First-principles data

Compound, Space group, System, Theory, Remark, ν at 50% cumulative κ_L [THz], Λ_ph at 50% cumulative κ_ph [nm]
3C-SiC, F-43m, "iodine-for-carbon substitution (I_C), +1 charge state, 1 × 10²⁰ defects per cm³, at 300 K within the relaxation time approximation, excluding scattering by free carriers", r2SCAN + T-matrix and Boltzmann transport, this method missed its lab check on dopants that give free carriers; the defect's scattering is probably a little low; may not be converged in the phonon mesh, 4.5, 190